DFT results

Task: estimate the PBE0-D3(BJ) on r2SCAN+rVV10 geometries result for one H2 molecule in amorphous SnO2 (remark: not checked against measurements; a learned potential made the glass; for the intact gas, which may also react with the glass).
Answer: energy of solution at the energetically preferred site (w.r.t. the free gas, negative means bound, median of 5 model cells) 0.09 eV